Simulation summary

wurtzite ZnTe (P6_3mc) by PBE => cell parameter a 4.357 Å, unit-cell edge length c 7.171 Å; vs lab value: a = 4.31, c = 7.09 Å (hexagonal high-temperature form, high-temperature form, above 430 C)
rhombohedral ScGa2AlO6 (R3) by PBE => cell parameter a 5.076 Å, unit-cell edge length c 13.77 Å